Calculated properties

[r2SCAN with HSE06 band edges] monoclinic strontium zinc tungstate, W antisite on the Zn site (remark: further charges may be stable; The perfect crystal gains by a distortion that a defect or a carrier set off in another calculation, so it is probably unstable at 0 K, and these numbers are for the undistorted form): transition level above valence band (+1/0) = 4.08 eV, transition level below conduction band (+1/0) = 0.51 eV, transition level above valence band (0/-1) = 4.14 eV, transition level below conduction band (0/-1) = 0.44 eV, transition level above valence band (-1/-2) = 4.20 eV, transition level below conduction band (-1/-2) = 0.39 eV
[r2SCAN] rhombohedral potassium beryllium fluoroborate (KBe2(BO3)F2) (R-3c), at 300 K: frequency below which heat is carried (50%) = 267 cm-1
[r2SCAN with HSE06 band edges] Ba2TiSi2O8 (P4bm), interstitial O, in the growth that favours it most: formation energy with Fermi level at valence band top (charge +1) = 0.22 eV
[r2SCAN + spin-orbit coupling] triclinic C10H14Cl2MnN2O2 (P-1): magnetic anisotropy constant = 0.0017 MJ/m³, magnetic anisotropy energy = 0.0032 meV per magnetic atom
[HSE06 + spin-orbit coupling] rock salt lanthanum nitride (Fm-3m): undoped Seebeck coefficient (300 K) = -466 μV/K, undoped Seebeck coefficient (600 K) = -241 μV/K, undoped Seebeck coefficient (900 K) = -166 μV/K
[r2SCAN] tetragonal Sn4ZnV (P4/mcc) (remark: The state that began with all its spins parallel has lost its moments, and lies 40 meV per spin above this order in r2SCAN, which is far less than parallel spins do in the model. So its spins don't follow the model, and none of these values can be relied on): Neel temperature = 790 K
[r2SCAN] tetragonal Zn5AuPd4 (P4/mmm): field gradient Vzz (Au) = 9.31 ×10²¹ V/m², field gradient's asymmetry (Au) = 0.00, quadrupole coupling size (Au) = 123 MHz, highest NQR line (Au) = 61.6 MHz
[r2SCAN] tetragonal AlIr2Mg3Li2 (P-4m2): field gradient Vzz (Ir) = 3.49 ×10²¹ V/m², field gradient's asymmetry (Ir) = 0.85, quadrupole coupling size (Ir) = 68.9 MHz, highest NQR line (Ir) = 38.4 MHz